Simulation summary

Calculations on NbCoSi (F-43m) with GGA-PBEsol yield a mean electron mass of 0.21 m_e.